DFT results

With PET-MAD-S 1.6 (machine-learned potential), we obtain for strontium telluride (P6_3/mmc, hexagonal) (uniaxial strain ε = +1.2% along [11-20]) a volume per atom of 38 A^3/atom.

With HSE06, we obtain for Si2CN4 (Aea2, orthorhombic) (uniaxial strain ε = +1.2% along [100]) a volume per atom of 13 A^3/atom.

With PBEsol, we obtain for ordered ScAgAl0.75Ga0.25 (Imm2, orthorhombic) a density of states within about 0.4 eV of the Fermi energy of 0.679 states/eV per atom, a Hill-averaged shear modulus GH of 51.23 GPa, a Hill Young's modulus EH of 129.9 GPa, a highest Γ-point phonon frequency of the simulation cell of 308.7 cm^-1, a polycrystalline Poisson's ratio ν (Hill average) of 0.268 and a longitudinal sound velocity vl (polycrystalline) of 5.281 km s⁻¹.

Calculations on GaZnSm2 (P4/mmm, tetragonal) with PET-OMat-S (machine-learned potential) (remark: without LO-TO splitting) yield a highest-frequency Γ mode without LO–TO splitting of 126 cm^-1.